Simulation summary

formula & symmetry & case & method & calculated band gap [eV] & lab value \\
\hline
Al$_{2}$O$_{3}$ & R3m & biaxially strained by +1.5% in the (0001) plane, cell otherwise fixed & r2SCAN meta-GGA & 4.74 & unstrained Al2O3 (phase not stated): band gap = 8.8 eV (approximate) \\